According to MACE-MPA-0 (machine-learned potential), Ag2Au3Ni3 in Fmm2, No. 42 has an E_form of 0.17 eV per atom.
According to r2SCAN meta-GGA, Al2B3N4As in Imm2, No. 44 has an E_form of -0.72 eV per atom.